Simulation summary

fourth transition state in the aqueous cleavage of the Ti-N bond of Ti(NH2)3-NHTi(NH2)3 (a cluster model of a nitrogen-rich nitride of Ti) by H2O2 (keeping its O-O bond), 3 further explicit waters, etchant at 1 mol/L, a path on which the metal first binds the new group; at this point: Ti-N breaks by ωB97M-V/SMD//B3LYP-D4 → bond order (Wiberg) of the Ti–N linkage to the departing fragment 0.03, IAO-derived charge of the titanium center 1.27 e, intrinsic atomic orbital (IAO) charge of the departing nitrogen -0.94 e
third transition state in the aqueous cleavage of the Ti-N bond of TiF3-NH2 (a cluster model of the oxidised surface of a nitride of Ti) by H2O2 (keeping its O-O bond), 3 further explicit waters, etchant at 1 mol/L, a path on which the metal first binds the new group; at this point: Ti-N breaks and H transfer by ωB97M-V/SMD//B3LYP-D4 → bond order (Wiberg) of the Ti–N linkage to the departing fragment 0.07, IAO-derived charge of the titanium center 1.58 e, intrinsic atomic orbital (IAO) charge of the departing nitrogen -0.85 e